According to HSE06, the hydrogen interstitial paired with the silicon vacancy in 4H-SiC in P6_3mc (4H polytype, charge 0, spin 3/2, on the hexagonal site of Si, about C3v symmetry, nucleus: C with 4 Si at 1.88 to 1.89 Å, 2.91 Å from the atom with the most spin, mean of 3 alike) (remark: a state with opposed spins is lower; not HSE06's ground state) has a ¹³C Fermi contact term a of 5.67 MHz, an axial component b of the carbon-13 hyperfine tensor (A∥ = a + 2b) of 1.59 MHz, an atomic spin population (Voronoi partitioning) of 0.042 electrons, a PAW-sphere s spin population of the atom of 0.003 electrons and a N_p↑ − N_p↓ in the atom's PAW sphere of 0.024 electrons.